Relaxed structures from a DFT study of Al on Ga's site at the Ga core of the 30° Shockley partial in GaAs (F-43m)

They can include metastable forms and reference structures, such as a clean host or a free molecule. Learned potentials proposed many of the starting structures, and made any amorphous part.

The defect in the dipole's cell (AlAs288Ga287, charge +2), relaxed in r2SCAN:
576
Lattice="21.4436 -19.6645 0.9696 20.3312 19.6645 -0.8532 0 0 16.0337" pbc="T T T"
As 12.492 9.406 -0.361
Ga 28.723 10.222 -0.288
As 17.193 6.133 -0.185
As 24.15 6.122 -0.154
Ga 19.512 6.94 -0.154
Ga 26.457 6.935 -0.206
As 19.486 9.395 -0.169
As 26.425 9.387 -0.213
Ga 14.826 10.211 -0.236
Ga 21.802 10.206 -0.164
As 14.853 12.673 -0.209
Ga 24.113 13.477 -0.157
As 21.913 2.851 -0.071
Ga 17.259 3.681 -0.118
Ga 24.219 3.669 -0.096
As 21.803 12.663 -0.129
Ga 17.183 13.484 -0.139
As 17.25 15.943 -0.051
As 24.136 15.933 -0.081
Ga 22.027 0.398 0.048
Ga 19.579 16.777 -0.028
As 12.967 -0.457 0.142
Ga 15.213 0.413 0.054
Ga 26.864 -2.861 0.24
Ga 12.987 -2.918 0.288
As 29.295 -6.938 0.403
As 31.642 -3.59 0.396
Ga 10.73 -6.306 0.469
Ga 31.623 -6.073 0.496
As 10.756 -3.897 0.474
As 8.391 -7.008 0.592
Ga 6.1 -2.9 0.715
Ga 33.995 -2.811 0.861
As 6.14 -0.426 0.856
Ga 3.902 0.445 0.965
As 41.224 -0.423 1.099
Ga 38.934 0.41 1.161
As 4.219 2.887 1.202
As 34.154 -0.367 1.283
Ga 6.581 3.689 1.264
As 6.636 6.146 1.369
Ga 34.491 3.748 1.504
As 34.528 6.188 1.542
Ga 8.982 6.93 1.558
Ga 11.327 10.251 1.617
As 11.425 2.809 1.682
As 32.193 2.989 1.681
As 13.687 6.13 1.721
Ga 29.91 6.994 1.673
As 29.892 9.433 1.693
As 9.581 -0.622 1.763
Ga 13.741 3.674 1.798
As 27.623 6.132 1.791
Ga 16.014 6.943 1.804
As 15.998 9.401 1.782
As 22.959 9.389 1.837
Ga 18.322 10.211 1.833
Ga 25.269 10.2 1.8
As 25.261 12.653 1.829
As 18.431 2.857 1.911
As 25.384 2.854 1.912
Ga 20.744 3.67 1.921
Ga 27.683 3.676 1.853
As 20.677 6.124 1.859
Ga 22.99 6.935 1.85
As 18.337 12.67 1.869
Ga 20.656 13.486 1.885
As 30.044 -0.414 1.957
Ga 25.523 0.4 2.012
As 20.709 15.944 1.971
Ga 23.024 16.775 1.951
As 16.276 -0.416 2.115
As 23.221 -0.42 2.05
Ga 11.764 0.396 2.076
Ga 18.575 0.407 2.071
As 18.73 -16.789 2.209
Ga 21.04 -15.956 2.173
As 21.045 -3.684 2.192
Ga 16.409 -2.869 2.218
Ga 23.359 -2.873 2.195
As 21.108 -13.501 2.255
Ga 16.5 -12.669 2.315
Ga 23.429 -12.683 2.262
As 16.505 -10.219 2.339
As 23.452 -10.226 2.292
Ga 18.814 -9.406 2.294
Ga 25.777 -9.414 2.335
As 18.792 -6.952 2.277
As 25.769 -6.957 2.309
Ga 21.105 -6.139 2.26
As 14.116 -3.705 2.307
As 28.053 -3.682 2.287
Ga 30.374 -2.827 2.323
Ga 14.157 -6.159 2.353
Ga 28.095 -6.138 2.38
Ga 9.556 -3.01 2.406
Ga 32.167 0.649 2.393
As 30.449 -10.259 2.485
Ga 11.877 -9.442 2.468
As 11.862 -7 2.495
As 32.792 -6.937 2.535
Ga 7.233 -6.202 2.611
As 7.249 -3.757 2.665
Ga 7.493 0.416 2.744
Ga 35.132 -6.155 2.753
As 35.19 -3.695 2.842
Ga 37.542 -2.893 2.93
As 2.833 -0.424 2.973
Ga 0.549 0.422 3.035
As 37.787 -0.438 3.147
Ga 35.501 0.364 3.252
As 7.795 2.829 3.257
As 35.616 2.854 3.463
Ga 10.169 3.587 3.608
As 10.162 6.072 3.594
Ga 33.381 6.988 3.565
As 12.492 9.404 3.648
Ga 31.087 3.844 3.693
As 31.052 6.258 3.683
Ga 12.49 6.93 3.699
Ga 28.736 10.222 3.717
As 14.925 2.854 3.846
As 28.844 2.857 3.846
As 17.187 6.125 3.824
Ga 26.464 6.946 3.799
As 19.487 9.394 3.839
As 26.431 9.398 3.794
Ga 14.823 10.217 3.774
Ga 21.804 10.208 3.845
As 14.844 12.681 3.803
As 21.917 2.853 3.935
Ga 17.251 3.67 3.895
Ga 24.221 3.669 3.91
As 24.158 6.124 3.852
Ga 19.508 6.937 3.856
As 21.815 12.668 3.878
Ga 17.175 13.486 3.874
Ga 24.128 13.486 3.85
As 24.18 15.947 3.924
Ga 22.063 0.401 4.045
Ga 28.916 0.375 3.982
As 17.233 15.945 3.969
Ga 19.559 16.774 3.986
As 19.767 -0.417 4.066
As 26.629 -0.425 4.06
Ga 15.055 0.409 4.088
As 22.184 -16.782 4.173
Ga 17.577 -15.964 4.228
Ga 24.513 -15.95 4.181
As 17.578 -3.69 4.219
As 24.533 -3.691 4.222
Ga 19.881 -2.87 4.187
As 12.731 -0.436 4.198
As 17.642 -13.506 4.303
As 24.585 -13.496 4.27
Ga 19.951 -12.683 4.266
Ga 26.918 -12.683 4.333
As 19.968 -10.225 4.296
Ga 22.285 -9.411 4.292
As 15.329 -6.964 4.343
As 22.268 -6.955 4.274
Ga 17.633 -6.143 4.282
Ga 24.59 -6.146 4.298
Ga 12.94 -2.885 4.3
Ga 26.852 -2.87 4.256
As 13.051 -10.242 4.441
As 26.952 -10.222 4.353
Ga 15.351 -9.413 4.354
As 29.299 -6.935 4.41
As 31.66 -3.587 4.401
Ga 29.286 -9.408 4.462
Ga 10.671 -6.143 4.486
Ga 31.629 -6.071 4.501
As 10.636 -3.663 4.498
As 8.383 -6.994 4.6
Ga 6.169 -2.902 4.717
As 6.415 -0.438 4.814
Ga 34.038 -2.851 4.851
Ga 4.091 0.418 4.936
Ga 32.252 0.646 4.874
As 41.152 -0.425 5.127
Ga 38.862 0.414 5.204
As 4.248 2.875 5.2
As 34.378 -0.437 5.282
Ga 6.597 3.679 5.258
As 6.647 6.14 5.366
Ga 34.511 3.751 5.484
As 32.229 2.971 5.645
As 34.537 6.19 5.55
Ga 8.987 6.93 5.559
Ga 11.327 10.253 5.625
As 11.384 2.786 5.713
As 13.675 6.113 5.734
Ga 29.904 7.003 5.712
As 29.89 9.44 5.714
Ga 13.721 3.649 5.816
Ga 27.674 3.681 5.832
As 27.617 6.137 5.799
Ga 16.006 6.933 5.812
As 15.995 9.394 5.787
As 22.958 9.387 5.845
Ga 18.32 10.206 5.839
Ga 25.268 10.196 5.809
As 25.256 12.647 5.844
As 18.437 2.857 5.917
As 25.377 2.853 5.922
Ga 20.748 3.669 5.928
As 20.679 6.123 5.866
Ga 22.992 6.933 5.856
As 18.34 12.665 5.872
Ga 20.659 13.485 5.888
Ga 23.032 16.781 5.944
As 30.242 -0.358 5.953
Ga 18.593 0.407 6.043
As 20.716 15.944 5.968
As 16.302 -0.421 6.061
As 23.193 -0.423 6.078
Ga 25.485 0.399 6.051
As 18.715 -16.788 6.223
Ga 21.031 -15.954 6.184
As 21.041 -3.686 6.207
Ga 16.411 -2.874 6.211
Ga 23.354 -2.875 6.207
As 21.103 -13.499 6.264
Ga 16.506 -12.667 6.321
Ga 23.424 -12.675 6.272
As 23.453 -10.219 6.3
Ga 18.815 -9.405 6.305
Ga 25.78 -9.407 6.345
As 18.79 -6.951 6.291
As 25.778 -6.948 6.317
Ga 14.162 -6.163 6.347
Ga 21.103 -6.14 6.273
As 14.119 -3.71 6.285
As 28.077 -3.662 6.291
Ga 30.403 -2.791 6.322
Ga 11.625 0.385 6.272
As 16.506 -10.217 6.352
Ga 11.877 -9.446 6.443
As 11.865 -7.004 6.436
Ga 28.107 -6.124 6.387
As 30.45 -10.259 6.491
As 32.789 -6.936 6.546
Ga 7.227 -6.214 6.63
Ga 9.523 -3.008 6.623
As 7.224 -3.773 6.711
Ga 35.127 -6.153 6.774
As 35.174 -3.692 6.878
As 2.871 -0.416 6.912
Ga 7.351 0.437 6.944
Ga 37.522 -2.882 6.951
Ga 0.581 0.422 6.991
As 37.706 -0.42 7.204
As 9.515 -0.615 7.253
Ga 35.408 0.44 7.341
As 7.757 2.855 7.286
As 35.599 2.898 7.485
Ga 10.147 3.605 7.631
As 10.153 6.083 7.606
Ga 33.373 6.993 7.571
Ga 31.088 3.727 7.68
As 31.071 6.178 7.682
Ga 12.486 6.932 7.708
As 12.492 9.406 7.656
Ga 28.723 10.222 7.729
As 28.816 2.881 7.844
As 17.193 6.132 7.832
Ga 26.457 6.935 7.811
As 19.486 9.395 7.848
As 26.425 9.387 7.804
Ga 14.826 10.211 7.781
As 14.853 12.673 7.808
Ga 29.002 0.436 7.917
As 14.946 2.852 7.852
As 21.913 2.851 7.946
Ga 17.259 3.68 7.899
Ga 24.219 3.668 7.921
As 24.15 6.122 7.863
Ga 19.513 6.94 7.863
Ga 21.802 10.205 7.853
As 21.803 12.663 7.888
Ga 17.183 13.485 7.877
Ga 24.113 13.477 7.86
As 24.136 15.932 7.936
As 26.701 -0.412 8.037
As 17.251 15.943 7.966
Ga 19.58 16.776 7.989
As 19.724 -0.416 8.084
Ga 15.213 0.413 8.071
Ga 22.027 0.397 8.065
As 22.192 -16.782 8.171
Ga 17.577 -15.959 8.245
Ga 24.521 -15.953 8.179
As 17.561 -3.685 8.23
As 24.543 -3.684 8.228
Ga 19.868 -2.869 8.197
As 12.968 -0.457 8.159
As 17.641 -13.502 8.315
As 24.589 -13.498 8.27
Ga 19.952 -12.681 8.277
Ga 26.924 -12.694 8.334
As 19.972 -10.225 8.305
Ga 22.289 -9.409 8.302
As 22.275 -6.952 8.282
Ga 17.621 -6.14 8.293
Ga 24.596 -6.141 8.305
Ga 12.987 -2.918 8.305
Ga 26.864 -2.861 8.257
As 13.03 -10.222 8.449
As 26.953 -10.23 8.359
Ga 15.339 -9.413 8.363
As 15.313 -6.96 8.354
As 29.295 -6.938 8.42
As 31.642 -3.591 8.413
Ga 29.285 -9.412 8.469
Ga 10.73 -6.306 8.486
Ga 31.623 -6.073 8.513
As 10.756 -3.897 8.491
As 8.391 -7.008 8.609
Ga 6.1 -2.9 8.732
Ga 33.996 -2.814 8.874
As 6.14 -0.426 8.873
Ga 3.903 0.445 8.981
As 41.224 -0.424 9.115
Ga 38.933 0.411 9.18
As 4.219 2.887 9.219
As 34.16 -0.371 9.3
Ga 6.581 3.689 9.281
As 6.636 6.146 9.386
Ga 34.49 3.745 9.524
As 34.529 6.187 9.558
Ga 8.982 6.93 9.574
Ga 11.327 10.251 9.634
As 11.425 2.809 9.699
As 32.192 2.99 9.697
As 13.687 6.13 9.737
Ga 29.91 6.994 9.692
As 29.891 9.433 9.711
As 9.581 -0.622 9.78
Ga 13.741 3.674 9.815
As 27.622 6.132 9.808
Ga 16.014 6.944 9.821
As 15.998 9.401 9.799
Ga 18.322 10.211 9.849
Ga 25.269 10.2 9.817
As 25.261 12.653 9.846
As 18.431 2.857 9.928
As 25.383 2.854 9.93
Ga 20.744 3.669 9.938
Ga 27.682 3.676 9.871
As 20.677 6.123 9.876
Ga 22.99 6.935 9.868
As 22.959 9.389 9.854
As 18.337 12.67 9.885
Ga 20.656 13.486 9.902
As 30.044 -0.414 9.974
Ga 25.522 0.4 10.03
As 20.709 15.944 9.988
Ga 23.024 16.775 9.967
As 16.276 -0.416 10.131
As 23.22 -0.42 10.067
Ga 11.764 0.396 10.093
Ga 18.575 0.407 10.088
As 18.729 -16.79 10.227
Ga 21.041 -15.956 10.189
As 21.045 -3.685 10.209
Ga 16.409 -2.869 10.235
Ga 23.359 -2.873 10.212
As 21.108 -13.502 10.271
Ga 16.5 -12.67 10.332
Ga 23.429 -12.683 10.279
As 23.452 -10.226 10.309
Ga 18.814 -9.406 10.311
As 18.792 -6.952 10.293
As 25.769 -6.957 10.326
Ga 21.105 -6.139 10.277
As 14.116 -3.705 10.324
As 28.053 -3.682 10.304
Ga 30.374 -2.827 10.34
As 16.505 -10.22 10.356
Ga 25.777 -9.414 10.351
Ga 14.156 -6.159 10.37
Ga 28.095 -6.138 10.397
Ga 9.556 -3.01 10.423
Ga 32.169 0.651 10.4
As 30.449 -10.259 10.501
Ga 11.877 -9.443 10.486
As 11.862 -7 10.512
As 32.792 -6.938 10.552
Ga 7.233 -6.202 10.628
As 7.25 -3.757 10.682
Ga 35.132 -6.156 10.77
Ga 7.494 0.416 10.761
As 35.19 -3.697 10.857
Ga 37.542 -2.894 10.947
As 2.833 -0.424 10.989
Ga 0.549 0.422 11.052
As 37.788 -0.439 11.165
Ga 35.501 0.361 11.268
As 7.795 2.829 11.274
As 35.616 2.851 11.483
Ga 10.169 3.587 11.625
As 10.162 6.072 11.611
Ga 33.381 6.986 11.582
Ga 31.088 3.843 11.712
As 31.052 6.257 11.7
Ga 12.49 6.929 11.716
As 12.492 9.404 11.665
Ga 28.736 10.222 11.735
As 17.187 6.125 11.841
Ga 26.464 6.946 11.817
As 26.431 9.398 11.811
Ga 14.823 10.217 11.791
As 14.844 12.681 11.82
As 14.925 2.854 11.863
As 28.844 2.857 11.863
Ga 17.251 3.67 11.912
Ga 24.221 3.669 11.928
As 24.158 6.124 11.87
Ga 19.508 6.937 11.873
As 19.487 9.394 11.856
Ga 21.804 10.209 11.862
As 21.814 12.668 11.894
Ga 17.174 13.485 11.891
Ga 24.128 13.486 11.867
As 24.18 15.947 11.941
Ga 28.917 0.375 12
As 21.917 2.853 11.952
As 17.233 15.944 11.987
Ga 19.559 16.774 12.003
As 19.766 -0.417 12.082
As 26.63 -0.424 12.077
Ga 15.055 0.409 12.105
Ga 22.062 0.401 12.062
As 22.183 -16.782 12.19
Ga 17.576 -15.966 12.246
Ga 24.513 -15.95 12.198
As 17.578 -3.69 12.236
As 24.533 -3.692 12.239
Ga 19.881 -2.87 12.204
As 12.731 -0.436 12.215
As 17.642 -13.507 12.321
As 24.585 -13.496 12.287
Ga 19.951 -12.683 12.283
Ga 26.918 -12.684 12.35
As 19.968 -10.226 12.313
Ga 22.285 -9.411 12.309
As 22.268 -6.955 12.291
Ga 17.633 -6.143 12.299
Ga 24.59 -6.146 12.315
Ga 12.94 -2.885 12.317
Ga 26.852 -2.87 12.274
As 26.951 -10.223 12.37
Ga 15.351 -9.413 12.371
As 15.329 -6.964 12.359
As 29.299 -6.936 12.427
As 31.658 -3.59 12.417
As 13.051 -10.243 12.458
Ga 29.286 -9.409 12.479
Ga 10.671 -6.143 12.503
Ga 31.629 -6.073 12.519
As 10.636 -3.663 12.515
As 8.383 -6.994 12.618
Ga 6.169 -2.901 12.734
As 6.415 -0.438 12.831
Ga 34.036 -2.858 12.866
Ga 32.261 0.64 12.882
Ga 4.091 0.419 12.953
As 41.153 -0.425 13.144
Ga 38.864 0.414 13.222
As 4.248 2.875 13.217
As 34.387 -0.451 13.299
Ga 6.597 3.679 13.275
As 6.647 6.139 13.383
Ga 34.512 3.751 13.507
As 34.538 6.191 13.567
Ga 8.987 6.93 13.576
Ga 11.327 10.253 13.642
As 11.384 2.786 13.73
As 32.231 2.967 13.661
Ga 29.905 7.002 13.729
As 29.89 9.439 13.731
Ga 13.721 3.65 13.832
Ga 27.674 3.681 13.849
As 13.675 6.113 13.75
As 27.617 6.136 13.816
Ga 16.006 6.934 13.829
As 15.995 9.394 13.804
Ga 25.268 10.196 13.826
As 18.437 2.857 13.934
As 25.377 2.853 13.939
Ga 20.748 3.67 13.945
As 20.679 6.123 13.883
Ga 22.992 6.933 13.872
As 22.958 9.387 13.862
Ga 18.32 10.206 13.856
As 25.255 12.647 13.86
As 18.34 12.665 13.889
Ga 20.659 13.485 13.905
As 30.247 -0.357 13.968
As 20.716 15.944 13.985
Ga 23.032 16.781 13.96
As 16.302 -0.421 14.078
As 23.194 -0.423 14.094
Ga 18.593 0.407 14.06
Ga 25.485 0.399 14.068
As 18.715 -16.787 14.241
Ga 21.03 -15.954 14.201
As 21.041 -3.686 14.224
Ga 16.411 -2.874 14.228
Ga 23.354 -2.875 14.224
As 21.104 -13.499 14.281
Ga 16.506 -12.666 14.338
Ga 23.424 -12.675 14.289
As 23.453 -10.219 14.317
Ga 18.815 -9.405 14.322
As 18.79 -6.952 14.308
As 25.778 -6.948 14.334
Ga 21.103 -6.14 14.289
As 14.119 -3.71 14.302
As 28.077 -3.662 14.308
Ga 30.403 -2.79 14.339
Ga 11.625 0.385 14.289
As 16.506 -10.217 14.369
Ga 25.78 -9.407 14.362
Ga 14.162 -6.163 14.364
Ga 28.107 -6.124 14.404
As 30.45 -10.26 14.508
Ga 11.877 -9.445 14.46
As 11.865 -7.004 14.453
As 32.789 -6.936 14.563
Ga 7.227 -6.214 14.647
Ga 9.523 -3.008 14.64
As 7.224 -3.773 14.728
Ga 35.127 -6.152 14.792
As 35.173 -3.692 14.896
As 2.871 -0.416 14.928
Ga 37.523 -2.88 14.968
Ga 0.581 0.423 15.008
Ga 7.351 0.437 14.961
As 37.703 -0.418 15.22
As 9.515 -0.615 15.27
As 7.757 2.855 15.303
Al 35.402 0.432 15.356
As 35.602 2.89 15.505
Ga 10.147 3.605 15.648
As 10.153 6.083 15.622
Ga 33.373 6.993 15.588
Ga 31.09 3.724 15.697
As 31.072 6.176 15.698
Ga 12.486 6.932 15.725
Ga 29.005 0.435 15.933
As 14.946 2.852 15.869
As 28.817 2.88 15.86
As 19.724 -0.416 16.1
As 26.703 -0.412 16.053
As 22.192 -16.782 16.189
Ga 24.521 -15.953 16.196
As 17.562 -3.685 16.247
As 24.543 -3.684 16.245
Ga 19.868 -2.868 16.214
Ga 17.575 -15.956 16.262
As 17.641 -13.5 16.332
As 24.589 -13.498 16.287
Ga 19.952 -12.681 16.294
As 19.972 -10.225 16.322
Ga 22.288 -9.409 16.319
As 22.274 -6.953 16.299
Ga 17.621 -6.14 16.309
Ga 24.596 -6.141 16.322
Ga 26.924 -12.694 16.351
As 26.953 -10.23 16.376
Ga 15.339 -9.412 16.38
As 15.313 -6.959 16.371
As 13.03 -10.222 16.466
Ga 29.285 -9.412 16.485
